DFT results

Calculations on the aqueous oxidation of the Si-Sn bond of SiF3-SnH3 (a cluster model of SiGeSn) by peracetic acid (3 further explicit waters, etchant at 1 mol/L, multistep oxidation) with r2SCAN-D4/SMD//B3LYP-D4 (remark: this method missed its lab check) yield a ΔG(separated reactants → reactant complex) at 25 °C of 26.9 kJ/mol, a G_rel of the 1st TS (Si–O formation with 2-fold H transfer, 25 °C, separated reactants as reference) of 25.9 kJ/mol, a ΔG(separated reactants → intermediate adduct) at 25 °C of 4.4 kJ/mol, a Gibbs energy of the second transition state relative to the separated reactants (Sn-O forms, Si-Sn breaks, O-O breaks and 2 H transfers, 25 °C) of -3.2 kJ/mol and a Gibbs free energy of the product complex relative to the separated reactants at 25 °C of -464.2 kJ/mol.